Computed values

crystal	space group	case	functional	remark	result
interstitial oxygen near the interface between amorphous Al2O3 and bixbyite In2O3(001)	-	7.5 Å into the bixbyite In2O3 from interface 1, bonded to 1 In + 2 O at charge +2, bonded to 4 In at charge -2	DFT (r2SCAN)	one site in one model; a metastable level in HSE06; the defect moves or rebonds away from this site; its depth differs with its charge; the same calculation in HSE06 missed its lab check	ε(-1/-2) above EV of bixbyite In2O3 1.37 eV
α-cristobalite SiO2(101) surface with 4.9 single silanol groups/nm²	-	reaction O-Zr(MeCp)2(OMe)* + NH3 → O-Zr(MeCp)2(NH2)* + MeOH (co-reactant's ligand exchange; following O-H* + Zr(MeCp)2Me(OMe) → O-Zr(MeCp)2(OMe)* + CH4; the grafted Zr is bonded to one O of the surface), 1.63 nm² cell	r2SCAN+rVV10	-	zero-point vibrational energy (ZPVE) correction to the barrier from the adsorbed state 0.01 eV; zero-point energy correction to the transition-state energy relative to the separated reactants 0.09 eV; ZPE contribution to the adsorption energy of the intact reactant 0.08 eV; vibrational zero-point energy of the separated products relative to the separated reactants 0.01 eV
hexagonal tungsten carbide	P-6m2	indium diffusion via vacancies, on C's site, paired with a vacancy of C, rich limits set by the pure elements or spontaneous vacancies, ignoring other compounds	optB86b-vdW on r2SCAN geometries	the same calculation in r2SCAN missed its lab check; an upper bound; diffusion in real samples may be far faster	W-rich activation energy for diffusion via equilibrium vacancies 4.78 eV; C-rich activation energy for diffusion via equilibrium vacancies 5.28 eV
a-In–Ga–Zn–O with cation ratio In:Ga:Zn = 1:3:6	-	O atom (bonded to 1 Ga and 2 Zn; 1.95 Å from the defect) at an O vacancy (charge +2; the missing O was bonded to 1 Ga and 3 Zn; nearest metals Zn at 1.7 Å, Ga at 2.3 Å, Ga at 2.6 Å, Zn at 2.8 Å and Zn at 2.8 Å)	HSE06 on r2SCAN geometries	such values missed their lab check; a learned potential made the glass; includes a lasting rearrangement of the glass	electric quadrupole coupling constant C_Q of the O-17 nucleus 4.98 MHz
the aqueous cleavage of the Mo-O bond of MoO2(OH)-OMoO2OH (a cluster model of MoO3) by acid hydrolysis with H3O⁺	-	4 further explicit waters, etchant at 1 mol/L, hydrolysis	ωB97M-V/SMD//B3LYP-D4	this method missed its lab check; includes the metal's uptake of water; the metal may hold too few waters; forms with a further bridge, which can be much lower, were left out	Gibbs energy change ΔG for forming the prereaction complex from the separated reactants at 25 °C 12.1 kJ mol⁻¹; free energy barrier to Mo–O bond breaking measured from the isolated reactants at 25 °C 42.8 kJ mol⁻¹; ΔG of the product complex vs. separated reactants (25 °C) 24.6 kJ mol⁻¹
monoclinic tungsten trioxide	P2_1/c	substitutional platinum on the tungsten site (Pt_W)	DFT (r2SCAN)	this charge state isn't settled	nearest-neighbor Pt-O distance (charge state +4) 1.83 Å; distance of the Pt atom from the lattice site, charge +4 0.43 Å; nearest-neighbor Pt-O distance (charge state +1) 1.83 Å; distance of the Pt atom from the lattice site, charge +1 0.19 Å; nearest-neighbor Pt-O distance (charge state 0) 1.82 Å; distance of the Pt atom from the lattice site, charge 0 0.20 Å
neutral Si–O bond hydrolysis in Si(OH)F2–OSiH3 (SiO2 cluster model) in water	-	6 further explicit waters, in pure water, associative path	ωB97M-V/SMD//B3LYP-D4	this method missed its lab check	gas-phase electronic energy term in the Gibbs free energy barrier ΔG‡ at 25 °C -13.4 kJ mol⁻¹; continuum solvation contribution to ΔG‡ at 25 °C -10.8 kJ mol⁻¹; zero-point vibrational energy (ZPVE) contribution to the Gibbs energy of activation at 25 °C 6.2 kJ mol⁻¹; thermal enthalpy term ΔH‡_therm of the Gibbs energy of activation at 25 °C -2.6 kJ mol⁻¹; -TΔS term in the Gibbs free energy barrier at 25 °C 53.6 kJ mol⁻¹
Ti–O bond cleavage in Ti(OH)3-OTi(OH)3 (a cluster model of TiO2) by HF2⁻ in aqueous solution	-	6 further explicit waters, etchant at 1 mol/L, a path on which the metal first binds the new group	ωB97M-V/C-PCM//B3LYP-D4	this method missed its lab check; includes the metal's uptake of water; the metal may hold too few waters; forms with a further bridge, which can be much lower, were left out	ΔG of the product complex vs. separated reactants (25 °C) -27.8 kJ mol⁻¹
RhSi	Pnma	randomly placed interstitial O atoms, 12.0 per 100 lattice sites	r2SCAN on PBEsol geometries	a cell changed shape, which a film might not allow	N(EF) 0.30 states/(eV atom)
amorphous Ga-Zn mixed oxide with a molar Ga-to-Zn ratio of 1:1	-	Zn atom (neighbours O at 1.97, 2.00 and 2.06 Å; H at 1.58 Å; nearest metal Zn at 2.78 Å; 1.58 Å from the defect) at an O vacancy holding one H (charge +1; as H on metal; the missing O was bonded to 1 Ga and 2 Zn; nearest metals Zn at 1.6 Å, Zn at 1.9 Å, Ga at 2.8 Å, Ga at 3.2 Å and Ga at 3.4 Å)	HSE06 ΔSCF on r2SCAN geometries	not checked against measurements; a learned potential made the glass; includes a lasting rearrangement of the glass; without the cell's charged background, about 0.2 eV higher per unit of positive charge	EB(Zn 2p) − ⟨EB(Zn 2p, defect-free film)⟩ 0.37 eV
Pt2Si	I4/mmm	free-standing 0.46 nm diameter [110] nanowire, 6 atoms per repeat, as Pt4Si2, 300 K, current along the wire	PBEsol + non-self-consistent spin-orbit coupling on rescaled r2SCAN geometries	not checked against measurements; partly reconstructed from the ideal cut	ballistic conductance Gb 1.94 G₀; specific ballistic conductance Gb/A 0.912 ×10¹⁵ S/m²; ballistic G/A as a fraction of the bulk value 1.77; conductivity normalised by its bulk value at the same constant τ 1.83
decomposition of RuH2(PF3)4* to RuH2(PF3)3* + PF3* on Al-terminated RuAl(100) with an overlayer of 14.9 Al atoms nm⁻²	-	1.61 nm² cell	r2SCAN+rVV10//rev-vdW-DF2	the same calculation in rev-vdW-DF2 missed its lab check on clean surfaces' barriers; the layer is metastable; the clean surface's value is doubtful	coverage-induced shift of the transition-state energy from its clean-surface value, both relative to the gas phase 0.35 eV
bare Ta(110) slab	-	surface Ta atom (bonded to 10 Ta, and to Ge of the adsorbate; level with the adsorbate-free surface's top heavy atom) beside reacted GeH4 (split into GeH (on Ta) and 3 × H (on Ta)), coverage 0.81 per nm²	PBEsol ΔSCF on r2SCAN+rVV10 geometries	its lab check passed, but had no case like this; other products may be lower	Ta 4f7/2 core-level binding energy relative to EF (calibrated against one experimental peak) 21.76 eV; ΔEB(Ta 4f7/2) relative to the substrate line 0.19 eV
bare molybdenum (110) substrate	-	band of the bend of CH bonded to two C and three Mo (mixed with the bend of CH bonded to two C and two Mo; bend of CH bonded to two C, Mo and Pt; the highest in wavenumber of 4 such; 4 modes per cell) at the reacting site after the step Pt(MeCp)Me3 → Pt(MeCp)Me2* + Me*, 1.1 nm² cell	rev-vdW-DF2	not checked against measurements; other bonds also changed, which the equation doesn't show; the product may have lower forms	per-cell infrared absorption intensity for light polarized normal to the surface 0.3 km/mol
the aqueous cleavage of the Hf-O bond of Hf(OH)3-OAl(OH)2(H2O) (a cluster model of doped or mixed HfO2) by H2O2 (keeping its O-O bond)	-	3 further explicit waters, etchant at 1 mol/L, a path on which the metal first binds the new group	ωB97M-V/SMD//B3LYP-D4	this method missed its lab check; includes the metal's uptake of water; the metal may hold too few waters; forms with a further bridge, which can be much lower, were left out	ΔEel(separated reactants → product complex) -154.6 kJ mol⁻¹
a 3-atom Al cluster on bare RuO2(110)	-	lowest form found, unreacted with the surface	DFT (PBEsol)	the same calculation in r2SCAN+rVV10 missed its lab check; rests on an intact structure that is metastable against reacting with the surface; the slab's magnetism may be an artefact	Eb = [n E_adatom/slab − E_cluster/slab − (n − 1) E_slab]/n 0.24 eV; ΔE for detaching one adatom to infinite separation on the surface -0.39 eV; energy per metal atom referenced to the bulk phase of the metal -0.98 eV; Eb = (E_slab + n E_atom − E_cluster/slab)/n 4.79 eV
Mg diffusion along the Σ3 (112)[1-10] symmetric tilt grain boundary in fcc Rh	-	-	DFT (PBEsol)	the same calculation in r2SCAN missed its lab check	energy of substitutional Mg relative to the lowest-energy Mg configuration there 0.00 eV; energy of the Mg–vacancy complex on Rh sites above the most stable Mg configuration there 1.24 eV; energy of the Mg interstitial/interstitialcy relative to the lowest-energy Mg configuration there 2.81 eV
C	Fd-3m	Hg on C's site, charge +1, spin 3/2, about Td symmetry, nucleus: Hg with 4 C at 1.94 Å, part of the defect, 1.94 Å from the atom with the most spin	PBEsol on HSE06 geometries	the isotropic part lacks core polarization	¹⁹⁹Hg isotropic hyperfine coupling constant A_iso -523 MHz; anisotropic ¹⁹⁹Hg hyperfine constant b (A∥ = a + 2b) 0.00 MHz
InP	F-43m	interstitial Li at the P core of the 90° Shockley partial, Burgers vector 1/6⟨112⟩, line along ⟨110⟩, glide plane (111), core structure: glide set, with the double-period reconstruction, one defect per 16.7 Å of line	dielectric-dependent r2SCAN hybrid on r2SCAN geometries	the same calculation in r2SCAN missed its lab check in Si; only the best place tried, as it's hardly bound or is repelled; includes the potential of a charged line, which depends on the cell	dislocation binding energy of the defect with charge +1, positive if attractive -0.10 eV
a-In–Ga–Zn–O with cation ratio In:Ga:Zn = 3:2:1	-	In atom (neighbours O at 2.07, 2.12, 2.17 and 2.22 Å; H at 1.94 Å; nearest metal In at 3.25 Å; 1.94 Å from the defect) at an O vacancy holding one H (charge 0; as H on metal; the missing O was bonded to 2 In, 1 Ga and 1 Zn; nearest metals Zn at 1.9 Å, Ga at 2.0 Å, In at 2.5 Å, In at 3.0 Å and In at 3.6 Å)	LAK on r2SCAN geometries	not checked against measurements; a learned potential made the glass; it may ionize in a larger cell; the isotropic part lacks core polarization; this form is never the stable one in HSE06	a_iso(¹¹⁵In) 477 MHz; smallest-magnitude eigenvalue of the In-115 hyperfine matrix 458 MHz; principal hyperfine parameter Aii of ¹¹⁵In (second largest in magnitude) 460 MHz; ¹¹⁵In HFCC (largest-magnitude principal component) 512 MHz
2H-aluminum nitride	-	vacant nitrogen site adjacent to substitutional yttrium on the aluminum site (Va_N–Y_Al), charge +2, spin 1/2, about Cs symmetry, nucleus: N with 4 Al at 1.82 to 1.91 Å, 1.82 Å from the atom with the most spin, mean of 2 alike	hybrid DFT (HSE06)	the sign means little, as η is near 1	¹⁴N NQCC -0.19 MHz; η 0.98
HfO2 in the polar orthorhombic Pca2_1 structure with N substituted on 3.12% and F on 3.12% of the anion sites	-	stress-free, Hf32O60N2F2 cell	r2SCAN+rVV10	-	average polar anion displacement relative to the fluorite structure 0.281 Å
homogeneous gas-phase protolytic reaction between WO2ClF and HF producing WO2F2 and HCl	-	-	transition-state theory with Eckart tunneling on CCSD(T)//ωB97X-D3(BJ)	the same calculation in ωB97M-V missed its lab check on rates; its basis overbinds saddles with such heavy atoms, so the barrier is probably too low	log10 of the bimolecular rate constant in cm³/(molecule·s) at 100 °C (high-pressure limit) -18.7; log10 of the bimolecular rate constant in cm³/(molecule·s) at 200 °C (high-pressure limit) -17.6; log10 of the bimolecular rate constant in cm³/(molecule·s) at 300 °C (high-pressure limit) -16.9; log10 of the bimolecular rate constant in cm³/(molecule·s) at 400 °C (high-pressure limit) -16.4
gaseous CH2F	-	name: fluoromethyl radical	binary-encounter-Bethe (BEB) theory on G0W0 levels//ωB97X-D3(BJ)	not checked against measurements	total electron-impact ionization cross section Q_ion(10 eV) 0.0289 Å²; total electron-impact ionization cross section Q_ion(12 eV) 0.147 Å²; total electron-impact ionization cross section Q_ion(15 eV) 0.338 Å²; total electron-impact ionization cross section Q_ion(20 eV) 0.889 Å²; total electron-impact ionization cross section Q_ion(30 eV) 2.08 Å²; total electron-impact ionization cross section Q_ion(50 eV) 3.29 Å²